Simulation summary

Crystal  System  Theory  Remark  Result
α-cristobalite SiO2(101) surface with a single-silanol density of 4.9 nm⁻²  reaction O-SiH2(NEt2)* + O3 → O-SiH(NEt2)(OOOH)* (oxidant's insertion; following O-H* + SiH2(NEt2)2 → O-SiH2(NEt2)* + HNEt2; the grafted Si is bonded to one O of the surface), 1.63 nm² cell  r²SCAN+rVV10  -  Si-O distance at the transition state (a bond that the reaction forms) 3.26 Å; H-O distance at the transition state (a bond that the reaction forms) 1.44 Å; Si-H distance at the transition state (a bond that the reaction breaks) 1.61 Å; lower bound on the transition state's imaginary frequency 393 cm-1
non-crystalline Si2N2O with functional groups at areal densities of 1.7 nm⁻² (NH2), 3.4 nm⁻² (OH) and 3.4 nm⁻² (NH)  etch step (*N)(*O)2Si(NH2) + H2O(g) → (*N)(*O)2Si(OH) + NH3(g) (H2O replacing NH2), at the Si that starts bonded to O at 1.63, O at 1.64, N at 1.71 and N at 1.72 Å, whose 1.71 Å bond breaks, 1.18 nm² cell  r²SCAN+rVV10  one patch of a glass that a learned potential made; one site of one small amorphous model; the surface is metastable, as it has a lower form  Si-O distance at the transition state (a bond that the reaction forms) 2.15 Å; N-H distance at the transition state (a bond that the reaction forms) 1.17 Å; O-H distance at the transition state (a bond that the reaction breaks) 1.36 Å; Si-N distance at the transition state (a bond that the reaction breaks) 1.85 Å; lower bound on the transition state's imaginary frequency 800 cm-1